## the reaction cyclo[CCCHCHCHCH]* → CCHCHCHCHC* on Ir(100)
harmonic transition-state theory on RPBE//rev-vdW-DF2 results
log10(k_1/s⁻¹), forward step, T = 200 °C: -5.7
log10(k_1/s⁻¹), forward step, T = 300 °C: -2.4
log10(k_1/s⁻¹), forward step, T = 400 °C: -0.1
log10 k_r (s⁻¹) for the reverse reaction at 300 °C: 1.0

## MoF6* dissociation to MoF5* + F* on Al/Mo(110) with 14.3 Al atoms/nm², lateral cell area: 1.12 nm²
harmonic transition-state theory on rev-vdW-DF2 results
remark: this method missed its lab check on clean surfaces' barriers; an adsorbed state may be short-lived; the saddle is mainly another motion than the bond's breaking; may be too fast, as any rise to the separated fragments isn't counted
log10(k_1/s⁻¹), forward step, T = 200 °C: 9.8
log10(k_1/s⁻¹), forward step, T = 300 °C: 10.1
log10(k_1/s⁻¹), forward step, T = 400 °C: 10.4

## CC(O)O(a) → CO2(a) + C(a) on the rhodium (100) surface
harmonic transition-state theory on RPBE//rev-vdW-DF2 results
log10(k_1/s⁻¹), forward step, T = 200 °C: 10.2
log10(k_1/s⁻¹), forward step, T = 300 °C: 10.9
log10(k_1/s⁻¹), forward step, T = 400 °C: 11.3
log₁₀(k_−1/s⁻¹), reverse step, per site with θ = 1 for each reacting adsorbate, T = 300 °C: 6.3

## elementary step H2O(ads) + I(ads) → HI(ads) + OH(ads) on θ-CuAl2(101) (Al/Cu termination)
harmonic transition-state theory on r2SCAN+rVV10//rev-vdW-DF2 results
remark: the same calculation in rev-vdW-DF2 missed its lab check on barriers
log10 of the forward rate constant in site⁻¹ s⁻¹ at 200 °C and unit coverages: 3.3
log10 of the forward rate constant in site⁻¹ s⁻¹ at 300 °C and unit coverages: 4.9
log10 of the forward rate constant in site⁻¹ s⁻¹ at 400 °C and unit coverages: 6.0
log₁₀(k_−1/s⁻¹), reverse step, per site with θ = 1 for each reacting adsorbate, T = 300 °C: 11.4

## the reaction Ru(C6H6)(tmm)* → Ru(CH2C(CH)CH2)(C6H6)* + H* on Ru(0001) precovered with 7.5 CO per nm², 1.59 nm² cell, tmm: trimethylenemethane
harmonic transition-state theory on r2SCAN+rVV10//rev-vdW-DF2 results
remark: the same calculation in rev-vdW-DF2 missed its lab check on clean surfaces' barriers; may be too fast, as any rise to the separated fragments isn't counted
log10(k_1/s⁻¹), forward step, T = 200 °C: 10.1
log10(k_1/s⁻¹), forward step, T = 300 °C: 10.6
log10(k_1/s⁻¹), forward step, T = 400 °C: 11.0